Calculated properties

Formula  Case  Theory  Remark  ¹¹⁵In quadrupolar coupling constant C_Q [MHz]
amorphous form of InGaZnO4  In atom (bonded to 5 O at 2.08 to 2.28 Å), quenched, defect-free, sample ID 5  HSE06 on r2SCAN geometries  such values missed their lab check, which had only other elements; a learned potential made the glass  119